Calculated properties

Within optB88-vdW//rev-vdW-DF2, a layer of CH adsorbed on the molybdenum/silicon-terminated (110) face of tetragonal-phase MoSi2 (lateral cell area: 1.25 nm²) (remark: not checked against measurements) is found to have a mean formation energy per adsorbate (0.8 per nm², against CH4(g) and H2(g)) of 0.30 eV, a mean formation energy per adsorbate (2.4 per nm², against CH4(g) and H2(g)) of 0.45 eV, a mean formation energy per adsorbate (5.6 per nm², against CH4(g) and H2(g)) of 0.85 eV, a mean formation energy per adsorbate (6.4 per nm², against CH4(g) and H2(g)) of 1.03 eV and a mean formation energy per adsorbate (8.0 per nm², against CH4(g) and H2(g)) of 1.36 eV.

CH3C on Mo(321) (lateral cell area: 1.11 nm²) was studied in r2SCAN+rVV10//rev-vdW-DF2, where its mean formation energy per adsorbate (0.9 per nm², against CH4(g) and H2(g)) equals 0.97 eV, its mean formation energy per adsorbate (2.7 per nm², against CH4(g) and H2(g)) equals 0.91 eV, its mean formation energy per adsorbate (4.5 per nm², against CH4(g) and H2(g)) equals 0.93 eV, its mean formation energy per adsorbate (5.4 per nm², against CH4(g) and H2(g)) equals 0.93 eV, its mean formation energy per adsorbate (7.2 per nm², against CH4(g) and H2(g)) equals 1.08 eV and its mean formation energy per adsorbate (9.0 per nm², against CH4(g) and H2(g)) equals 1.30 eV.

HCOO on Ru(10-15) (lateral cell area: 1.35 nm²) was studied in RPBE//rev-vdW-DF2 (remark: lies above a mixture of thinner and denser layers in rev-vdW-DF2), where its mean formation energy per adsorbate (8.1 per nm², against H2O(g), CH4(g) and H2(g)) equals 1.99 eV.

Within rev-vdW-DF2, an adlayer of acac on Si-terminated CoSi2(111) (1.12 nm² cell, acac: acetylacetonate) (remark: not checked against measurements; the surface itself rearranges; the thin slab's top layer has slid) is found to have a mean formation energy per adsorbate (4.5 per nm², against CH4(g), H2O(g) and H2(g)) of 4.82 eV and a mean formation energy per adsorbate (5.4 per nm², against CH4(g), H2O(g) and H2(g)) of 5.12 eV.

Within rev-vdW-DF2, an atomic fluorine overlayer on the silicon-terminated (021) face of C49-TiSi2 (unit cell with a < c < b) (lateral cell area: 1.36 nm²) (remark: not checked against measurements; the surface itself rearranges; may be far too high, as forms that rebuild the surface were set aside) is found to have a mean formation energy per adsorbate (13.3 per nm², against F2(g)) of -3.96 eV and a mean formation energy per adsorbate (18.4 per nm², against F2(g)) of -3.91 eV.